First-principles data

InNi6Te2 [I-4m2, No. 119] | r2SCAN+rVV10 | bulk modulus B 127 GPa
Al9Ni2Y3 [Immm, No. 71] | r2SCAN | bulk modulus B 92 GPa
Zn7PdGe8As12P4 [P1, No. 1] | r2SCAN | bulk modulus B 73 GPa
wurtzite-stannite Cu2CdGeS4 [Pmn21] | r2SCAN+rVV10 | bulk modulus B 80 GPa
BeZr3O [Cmcm, No. 63] | r2SCAN | bulk modulus B 140 GPa
Ni2Hf2Mg3 [Cmmm, No. 65] | r2SCAN | bulk modulus B 71 GPa
NiTiY [P4/nmm, No. 129] | r2SCAN | bulk modulus B 94 GPa
AuCu2Y4Sb8 [I-42m, No. 121] | r2SCAN+rVV10 | bulk modulus B 76 GPa